First-principles data

Calculations on the second transition state in the aqueous cleavage of the Ge-H bond of GeH(SiH3)2-H (a cluster model of SiGe) by OH⁻ with N(CH3)4⁺ (3 further explicit waters, etchant at 1 mol/L, its parts already together, direct path with no adduct; at this point: H transfer) with B3LYP-D4/C-PCM yield a Ge-H distance (bond to the leaving group) of 3.400 Å and a magnitude of the imaginary frequency of 1096 cm-1. With DD-r²SCAN, we obtain for the calcium-vacancy pair (Ca_Al–Vac_N) in aluminum nitride (net spin moment: 0 μB for charge +2, 1 μB for charge +1) (remark: such values missed their lab check) a vertical emission energy if radiative (electron capture at charge +2) of 3.50 eV, a vertical photoionization energy (electron release from charge +1) of 5.91 eV, a vertical emission energy if radiative (hole capture at charge +1) of 0.74 eV and a vertical photoionization energy (hole release from charge +2) of 3.15 eV. Calculations on InAlP2 (P-4m2) with Mg on 12.5% of the Al sites (1.4×10²¹ cm⁻³) (ordered alloy, periodic array of neutral dopants, at the undoped r2SCAN lattice, no spin-orbit coupling) with TASK on r²SCAN geometries (remark: the same calculation in HSE06 missed its lab check; the band edge that is followed isn't the host's outermost in this method) yield a calculated change in the band gap (undoped host with as many holes in jellium) of 0.064 eV. Calculations on the reaction Al(Me-amd)(CH3)2* → Al(Me-amd)(CH3)* + CH3* on Al/Cu-terminated η2-CuAl(001) (axes b < c < a) (Me-amd: N,N'-dimethylacetamidinate) with rev-vdW-DF2 (remark: this method puts whole depositions too far uphill) yield a reaction energy (each species adsorbed separately) of -0.77 eV. With PBEsol on r²SCAN+rVV10 geometries, we obtain for a substrate-free HfO2 film with a thickness of 3 cation layers, cut parallel to the (001) plane of the polar Pca21 crystal (polar c axis, 26 Å² surface cell with 2 H2O adsorbed per face and 1 H⁺ moved from the P+ face to the P− face) (remark: not checked against measurements; the bare film is only metastable) an energy change from the bare film (per cell, taking up H2O, negative if favorable) of -8.487 eV. Calculations on gaseous Cu(Me-amd)2 (name: bis(N,N'-dimethylacetamidinato)copper) with ωB97M-V//ωB97X-D3(BJ) (remark: a ground state's spin is unsure) yield a change in the cation's energy on relaxing from the neutral's geometry of -0.16 eV. With r²SCAN-D4/SMD//B3LYP-D4 with 12 explicit outer waters, we obtain for the aqueous half-reaction [GeF(OH)4]⁻ + 2 H⁺ + 2 e⁻ ⇌ [GeF(OH)2]⁻ + 2 H2O (remark: the method's mean absolute error on like measurements is 0.30 V) a standard reduction potential vs SHE of -0.25 V. Calculations on interstitial H in amorphous In-Si-Zn oxide (In:Si:Zn = 3:1:2) (145-atom sample no. 4, Fermi level at the conduction band minimum, against ½H2) with r2SCAN (remark: a learned potential made the glass; not checked against measurements; includes a lasting rearrangement of the glass) yield a formation energy at the most stable site (charge -1, as a hydroxyl beside two trapped electrons) of 0.30 eV. With ωB97M-V//ωB97X-D3(BJ), we obtain for the gas-phase ion-pair formation e⁻ + Y(NMe2)2(OH) → Y(NMe2)(OH)⁺ + NMe2⁻ + e⁻ (remark: not checked against measurements) a thermochemical threshold energy at 0 K of 8.35 eV. Calculations on GeH4 on unpassivated, bare Pd(111) (coverage 0.95 per nm², reacted: split into GeH (on Pd) and 3 × H (on Pd), 3 Ge-H bonds opened) with r²SCAN+rVV10 (remark: this method missed its lab check) yield a reactive adsorption energy from the gas (negative if exothermic) of -3.93 eV. Calculations on an O atom (neighbours Zn at 1.96 Å (which has 4 O), In at 2.09 Å (4 O), In at 2.15 Å (5 O), Zn at 2.26 Å (4 O); 3.34 Å from the defect) at an O vacancy holding two H (charge 0; as two H on metals; the missing O was bonded to 1 In, 1 Ga and 1 Zn; nearest metals Ga at 1.7 Å, Zn at 2.0 Å, In at 2.6 Å, Zn at 3.0 Å and In at 3.6 Å) in low-density amorphous structure of InGaZnO4 at 5.24 grams per cubic centimetre with LAK on r²SCAN geometries (remark: such values missed their lab check; a learned potential made the glass; includes a lasting rearrangement of the glass) yield a quadrupole coupling C_Q of ¹⁷O of 3.99 MHz and a field-gradient asymmetry η of 0.09. Calculations on a Si₂Ge-back-bonded Ge dangling bond near the interface of SiO2 with strain-free Si0.5Ge0.5(001) (0.5 Å into the Si0.5Ge0.5 from interface 2, total charge 0, reaction: Ge• + HCl → Ge-Cl + H) with r2SCAN (remark: one path at one site in one model; a route with other bond changes is lower; the released atom ends up bonded, not free; not checked against measurements) yield a forward barrier of 0.50 eV and a reverse barrier of 1.20 eV.